tetragonal SrTiO₃, scandium substitutional on titanium (Sc_Ti), charge -1, atom: Sr with 12 O at 2.59 to 2.95 Å, 3.4 Å from the defect by r2SCAN ΔSCF (remark: such values missed their lab check, which had only other elements) -> Sr 3d XPS chemical shift relative to the defect-free host 0.04 eV, initial-state component of the strontium 3d XPS chemical shift, referenced to the defect-free host 0.05 eV, final-state contribution to the Sr 3d core-level shift relative to the perfect crystal -0.01 eV
Si₂Cl₆ adsorbed on Co/Si-terminated CoSi(100) precovered with 2.6 Me-amd per nm², 1.56 nm² cell, Me-amd: N,N'-dimethylacetamidinate by RPBE//rev-vdW-DF2 (remark: the same calculation in rev-vdW-DF2 missed its lab check on clean surfaces; an adsorbed state may be short-lived; the clean surface's cell may differ in width) -> change in adsorbate binding energy from the clean surface (positive = weakened, negative = strengthened) 1.96 eV
reaction Al(iPr-amd)(C2H5)2* → Al(iPr-amd)(C2H5)* + C2H5* on Al-terminated Ni2Al3(10-11), iPr-amd: N,N'-diisopropylacetamidinate by rev-vdW-DF2 -> length of the breaking Al-C bond in the transition state 2.33 Å, magnitude of the TS imaginary frequency with the slab atoms held fixed 251 cm^-1, net adsorbate charge at the transition state from Bader analysis -1.95 e, zero-point vibrational energy correction to the forward reaction barrier -0.05 eV
Rh(η4-C4H6)Cp/purge/H₂/purge sequence for thermal ALD of Rh on Rh(100), doses: 10 Pa for 2 s then 100 Pa for 10 s, with 5 s purges by a mean-field microkinetic model on optB88-vdW//rev-vdW-DF2 (worse than guessing on published processes) (remark: this model missed its lab check; the precursor already loosens a ligand as it lands; the model has no sink for the precursor's carbon, so any that stays limits growth) -> low-temperature edge of the ALD window for temperatures scanned from 50 to 400 °C 50 °C